When the (001) surface of BaAg2GeS4 (space group I222) (4.0 Å film) is calculated with LDA, the electron affinity is 3.91 eV.

We ran SCAN on the (100) surface of Li2ZrO3 (space group Cmmm) (10.5 Å film) and found that its electron affinity is 2.17 eV.

We ran PBEsol on the neutral Sn vacancy in a sheet of SnTiO3 (30-site supercell) (remark: doubtful) and found that its electron affinity is 3.60 eV.

When the (11-20) surface of Ca4N2BrI (space group R-3m) (7.4 Å film) is calculated with PBEsol, the electron affinity is 1.96 eV.

We ran HSE06 on the (10-11) Sn3Sb2Se6 surface (space group P-31m, No. 162) (9.3 Å thick film) (remark: doubtful: this k-mesh is coarse for a metal) and found that its electron affinity is 3.63 eV.

When a two-dimensional crystal of HfZr2S3Te3 (space group P1, No. 1) (thickness 1 layer) is calculated with LDA, the electron affinity is 5.26 eV.

When the (100) GaB4As5 surface (space group Imm2, No. 44) (6.9 Å thick film) is calculated with HSE06, the electron affinity is 4.49 eV.

When a sheet of WMoSSe3 (space group Pmc21) (2 layers) is calculated with HSE06+D3 (remark: doubtful), the electron affinity is 4.03 eV.

We ran r2SCAN on the (001) surface of K2UO4 (space group I4/mmm) (13.2 Å film) and found that its electron affinity is 1.93 eV.

When the (11-20) surface of SrCaCu2As2 (space group P-3m1) (8.3 Å film) is calculated with PBEsol, the electron affinity is 3.06 eV.

We ran HISS+SOC on the (001) ScAgTe2 surface (space group P-421m, No. 113) (9.1 Å thick film) and found that its electron affinity is 3.85 eV.

When a (11-20)-oriented slab of HgAsP (thickness ≈ 9 Å, indices referred to the ordered cell) is calculated with PBEsol, the electron affinity is 4.47 eV.

When the (100) MgGa2SiN4 surface (space group I-42m, No. 121) (9.1 Å thick film) is calculated with N12, the electron affinity is 5.55 eV.

When the (100) LiAgSO4 surface (space group I-4, No. 82) (7.6 Å thick film) is calculated with PBEsol, the electron affinity is 3.73 eV.

We ran r2SCAN on the (110) Pb5S4Se surface (space group I4/m, No. 87) (13.3 Å thick film) and found that its electron affinity is 3.26 eV.

We ran HSE06 on the (11-20) CsZnAs surface (space group P-6m2, No. 187) (6.3 Å thick film) and found that its electron affinity is 2.13 eV.